Q: What does PBEsol on HSE06 geometries give for Co on Si's site in 3C-SiC (space group F-43m) (3C polytype, charge 0, spin 1/2, about Cs symmetry, nucleus: Si with 4 C at 1.87 to 1.89 Å, 3.13 Å from the atom with the most spin, mean of 2 alike) (remark: another electronic state than HSE06's)?
A: The N↑ − N↓ in the atom's Voronoi cell is 0.016 electrons.

Q: What does r2SCAN on HSE06 geometries give for a complex of O-site F and O-site S in m-HfO2 (charge 0, spin 1/2, on the O site with 3 Hf at a mean 2.08 Å and the O site with 3 Hf at a mean 2.08 Å, about C1 symmetry, nucleus: Hf with 7 O at 2.05 to 2.27 Å, 3.49 Å from the atom with the most spin) (remark: this charge is never the stable one)?
A: The N↑ − N↓ in the atom's Voronoi cell is 0.015 electrons.

Task: estimate the r2SCAN on HSE06 geometries result for a complex of O-site C and Hf-site W in HfZrO4 (space group No. 7) (polar orthorhombic phase, Hf and Zr in alternate (001) planes, charge -1, spin 1/2, on the O site with 1 Hf and 2 Zr at a mean 2.11 Å, about C1 symmetry, nucleus: C with 1 W at 1.79 Å and 2 Zr at 2.15 to 2.22 Å, part of the defect, 1.79 Å from the atom with the most spin).
Answer: N↑ − N↓ in the atom's Voronoi cell -0.062 electrons

Q: What does HSE06 give for a complex of In at a substitutional site and S at a substitutional site in Si-I (charge 0, spin 1/2, about C3v symmetry, nucleus: In with 3 Si at 2.52 Å and 1 S at 2.69 Å, part of the defect, 3.99 Å from the atom with the most spin) (remark: probably depends on the cell's size)?
A: The N↑ − N↓ in the atom's Voronoi cell is 0.018 electrons, the s-orbital spin population in the atom's PAW sphere is 0.001 electrons and the site-projected net spin of p character (PAW sphere) is 0.010 electrons.